DFT results

crystal; symmetry; system; functional; result
Pb4OS3; Pm-3m, cubic; -; r²SCAN+rVV10; "shear modulus 32 GPa; E 83 GPa"
Ta13Ir12Cu2; I4/mmm, tetragonal; -; r2SCAN; atomic volume 15.6 Å3/atom
Sr4Tc5O15; P4/m; double counting: following, bands: pbesol, kelvin: 600; PBEsol+DMFT at 600 K; magnetic-ion PDOS normalized to the total DOS at the poorer DMFT gap edge (0 when the gap is absent or determined by a wide band) 0.00 %
Zr2VAl3; P63/mmc, hexagonal; -; r2SCAN; "shear modulus 92 GPa; E 220 GPa"